| Compound | Space group | System | Functional | Remark | Energy of substitution [eV] |
|---|---|---|---|---|---|
| SrAg₄PbO₄ | C2 | chlorine replacing oxygen (Cl(O)) (3-fold site), 1/12 substitution | DFT-PBE | - | 1.30 |
| RhAl₂ | Fm3̄m | silicon replacing aluminum (Si(Al)), 1/16 substitution | DFT-r2SCAN | doubtful | 0.13 |
| CaF2-type NiSi₂ | - | germanium replacing silicon (Ge(Si)), 1/16 substitution | DFT-r2SCAN | - | 0.50 |
| TaNbW₂C₄ | P3m1 | antimony replacing niobium (Sb(Nb)), 1/4 substitution | AM05 | doubtful: it includes the strain energy of another functional's geometry | 6.35 |
| In2GaN3 | P63mc | S substituting for N (next to 1 Ga and 3 In), 1 in 18 | DFT-PBE | doubtful: it includes the strain energy of another functional's geometry | 0.21 |
| Ba₅Si₃ | P4/ncc | arsenic replacing silicon (As(Si)) (next to 1 Si), 1/12 substitution | DFT-r2SCAN | - | -1.61 |
| Pb₃S₂Se | I4/mmm | iodine replacing sulfur (I(S)), 1/10 substitution | DFT-PBEsol | - | 0.44 |
| WCuAl4 | Cmme | Fe substituting for Cu, 1 in 6 | SevenNet-l3i5 (machine-learned potential) | - | -0.44 |
| SnGe₇C₄ | Cm | antimony replacing germanium (Sb(Ge)) (site 1 of 7), 1/21 substitution | PET-MAD-S 1.6 (machine-learned potential) | - | 1.05 |
| Ga5AlN6 | P3m1 | Ge substituting for N (site 1 of 6), 1 in 24 | MACE-MPA-0 (machine-learned potential) | - | 5.08 |
| Be₂SiGeAs₄ | I4̄ | aluminum replacing silicon (Al(Si)), 1/5 substitution | MACE-MPA-0 (machine-learned potential) | - | -0.28 |
| Li2ZrWO6 | R3 | Nb substituting for W, 1 in 4 | DFT-PBEsol | - | 0.65 |